First-principles data

MACE-MPA-0 (machine-learned potential) predicts that tiemannite (HgSe) (+2.4% biaxial strain in the (111) plane, other dimensions held) has a lowest optical phonon frequency at Γ (imaginary shown as negative) of 89.62 cm-1. LDA gives Al2AsSb in P4/mmm a lowest optical phonon frequency at Γ (imaginary shown as negative) of -44.90 cm-1. LDA predicts that L10 FePt (-1% biaxial strain in the (001) plane) has a lowest optical phonon frequency at Γ (imaginary shown as negative) of 169.6 cm-1. PBE gives GaPSe4 in I-4 (-3.6% biaxial strain in the (001) plane, other dimensions held) a lowest optical phonon frequency at Γ (imaginary shown as negative) of 54.37 cm-1, a ⟨ε_∞⟩ of 7.724 and a n_avg (long-wavelength limit, mean over directions) of 2.779. PBEsol gives GaAl3N4 in P-43m a lowest optical phonon frequency at Γ (imaginary shown as negative) of 242.7 cm-1. PET-OMat-S (machine-learned potential) gives CuMn2BiSe4 in Cm a lowest optical phonon frequency at Γ (imaginary shown as negative) of 30.20 cm-1. PET-MAD-S 1.6+D3(BJ) (machine-learned potential) predicts that HgZnBiI in P3m1 has a lowest optical phonon frequency at Γ (imaginary shown as negative) of 17.77 cm-1. PBEsol predicts that TiGe2O6 in C222 has a lowest optical phonon frequency at Γ (imaginary shown as negative) of -80.42 cm-1. PET-OMAD-S (machine-learned potential) predicts that Hf2Zr3NbN6 in P3m1 has a lowest optical phonon frequency at Γ (imaginary shown as negative) of 72.94 cm-1. PBEsol predicts that cubic Laves phase SrPd2 has a lowest optical phonon frequency at Γ (imaginary shown as negative) of 83.26 cm-1. PBEsol gives SiC2 in P-3m1 (+1% biaxial strain in the (0001) plane, other dimensions held) a lowest optical phonon frequency at Γ (imaginary shown as negative) of 199.4 cm-1. PBE predicts that Cd3HgS3Se in P3m1 has a lowest optical phonon frequency at Γ (imaginary shown as negative) of 21.13 cm-1. CHGNet 0.3.0+D3(BJ) (machine-learned potential) predicts that MoSSe in P-6m2 has a lowest optical phonon frequency at Γ (imaginary shown as negative) of 21.40 cm-1. EAM (force field) predicts that PdFe3 in Fm-3m has a lowest optical phonon frequency at Γ (imaginary shown as negative) of 207.5 cm-1. PBEsol predicts that MgZnO2 in R3m (-2.4% biaxial strain in the (0001) plane) has a lowest optical phonon frequency at Γ (imaginary shown as negative) of 105.2 cm-1 and a ⟨ε_∞⟩ of 3.811. PBE+D3(BJ) gives 2H-WSSe a lowest optical phonon frequency at Γ (imaginary shown as negative) of 28.58 cm-1, a ⟨ε_∞⟩ of 12.45 and a n_avg (long-wavelength limit, mean over directions) of 3.528.